TlAgCoCl4 (I-4, No. 82) by r2SCAN+U+rVV10 → magnetic moment on the cobalt atom 2.60 μB, magnetic moment on the chlorine atom 0.05 μB